Li$_{2}$MgRhO$_{4}$ (P2/m) by r2SCAN → CIELAB lightness L* 44, colour parameter a* 8, CIE 1976 b* coordinate -9, C* 11
Zr$_{8}$C$_{4}$O (P$\bar{4}$m2) by r2SCAN → CIELAB lightness L* 71, colour parameter a* 2, CIE 1976 b* coordinate 1, C* 2
Co$_{2}$IrAl$_{4}$ (R$\bar{3}$m) by r2SCAN → CIELAB lightness L* 73, colour parameter a* -1, CIE 1976 b* coordinate 5, C* 5
La$_{8}$IrPt$_{3}$Te$_{4}$ (R$\bar{3}$m) by r²SCAN+rVV10 → CIELAB lightness L* 59, colour parameter a* -3, CIE 1976 b* coordinate -14, C* 14
Ti$_{5}$P$_{2}$Te$_{4}$ (R$\bar{3}$m) by r²SCAN+rVV10 → CIELAB lightness L* 74, colour parameter a* 0.00, CIE 1976 b* coordinate 1, C* 1
ScRh2Sb2 (Pmmn) by r2SCAN → CIELAB lightness L* 74, colour parameter a* 3, CIE 1976 b* coordinate 5, C* 6
Co3NiPt4 (I4/mmm) by r2SCAN → CIELAB lightness L* 84, colour parameter a* 1, CIE 1976 b* coordinate 0.00, C* 1
MgPt$_{6}$Sb (Fm$\bar{3}$m) by r2SCAN → CIELAB lightness L* 81, colour parameter a* -4, CIE 1976 b* coordinate -1, C* 4